First-principles data

* GaInO3 [R32, rhombohedral]: DFT-PBEsol static k value 14.6
* phenacite-type Ge3N4, ε_biax = +3% in the (0001) plane: DFT-PBEsol static k value 10.4 [experiment: Ge3N4 (amorphous): static permittivity = 8 (CVD film)]